First-principles data

HSE06-D3(BJ)//r2SCAN+rVV10 predicts that the reaction [C4H9S]* + MoO2Cl2 → Cl* + [C4H9S]MoO2Cl at a full inhibitor layer of butanethiol (bound by BuSH + OH* → C4H9S* + H2O; 3.8 per nm²) on hydroxylated m-HfO2(-111) (2.3 terminal OH/nm², 2.3 bridging OH/nm²) (1.31 nm² surface unit cell) (remark: not checked against measurements; in the adsorbed product the ligand only bridges to the surface) has a reaction energy to the adsorbed products, relative to the separated reactants of -1.55 eV.